First-principles data

At the PET-MAD-S 1.6 (machine-learned potential) level, a (0 0 1) slab of orthorhombic Hf5NbRu6 (No. 71) (film thickness 13.6 Å) shows a surface energy of 2.37 J m⁻².
At the HSE06 hybrid DFT level, rhombohedral CsKO8BrCl (No. 160) (remark: doubtful: two programs disagree under PBEsol) shows a mean bond length at the Br site for 4-fold coordination of 1.615 Å.